Computed values

We ran DFT (r2SCAN) on La2Ni4CuGa3 (P-4m2) and found that its reflectance (450 nm) is 51 %, its reflectance (550 nm) is 61 %, its reflectance (633 nm) is 62 % and its reflectance (650 nm) is 63 %.
We ran DFT (r2SCAN) on Ti$_2$Zn$_5$Al (Pbam, orthorhombic) and found that its reflectance (450 nm) is 40 %, its reflectance (550 nm) is 48 %, its reflectance (633 nm) is 48 % and its reflectance (650 nm) is 48 %.
When Ru$_6$ZnAl$_5$ (Immm, orthorhombic) is calculated with DFT (r2SCAN), the reflectance (450 nm) is 34 %, the reflectance (550 nm) is 31 %, the reflectance (633 nm) is 72 % and the reflectance (650 nm) is 78 %.
We ran DFT (r2SCAN) on Ca$_3$IrGe$_3$ (Cmcm, orthorhombic) and found that its reflectance (450 nm) is 44 %, its reflectance (550 nm) is 48 %, its reflectance (633 nm) is 47 % and its reflectance (650 nm) is 47 %.
We ran DFT (r2SCAN) on Zr$_8$Cu (I4/mmm, tetragonal) and found that its reflectance (450 nm) is 55 %, its reflectance (550 nm) is 54 %, its reflectance (633 nm) is 62 % and its reflectance (650 nm) is 64 %.
We ran DFT (r2SCAN) on Mg$_5$Ag$_2$In (I4/mcm, tetragonal) and found that its reflectance (450 nm) is 85 %, its reflectance (550 nm) is 85 %, its reflectance (633 nm) is 85 % and its reflectance (650 nm) is 84 %.
When HfIr$_4$Sn$_6$ (I$\bar{4}$2m, tetragonal) is calculated with DFT (r2SCAN), the reflectance (450 nm) is 47 %, the reflectance (550 nm) is 39 %, the reflectance (633 nm) is 40 % and the reflectance (650 nm) is 41 %.
When YRhIrGa$_2$ (I$\bar{4}$m2, tetragonal) is calculated with DFT (r2SCAN), the reflectance (450 nm) is 48 %, the reflectance (550 nm) is 55 %, the reflectance (633 nm) is 52 % and the reflectance (650 nm) is 52 %.
When Ta$_2$Pd$_3$Pt$_4$ (C2/m, monoclinic) is calculated with DFT (r2SCAN), the reflectance (450 nm) is 53 %, the reflectance (550 nm) is 55 %, the reflectance (633 nm) is 54 % and the reflectance (650 nm) is 54 %.
When ZnIn$_2$Sn (P4/mmm, tetragonal) is calculated with DFT (r2SCAN), the reflectance (450 nm) is 91 %, the reflectance (550 nm) is 91 %, the reflectance (633 nm) is 90 % and the reflectance (650 nm) is 91 %.
When CaPd (Cmcm, orthorhombic) is calculated with DFT (r2SCAN), the reflectance (450 nm) is 45 %, the reflectance (550 nm) is 50 %, the reflectance (633 nm) is 58 % and the reflectance (650 nm) is 60 %.
We ran DFT (r2SCAN) on Ba$_2$Sr$_3$Al$_9$ (R$\bar{3}$m, rhombohedral) and found that its reflectance (450 nm) is 57 %, its reflectance (550 nm) is 55 %, its reflectance (633 nm) is 53 % and its reflectance (650 nm) is 53 %.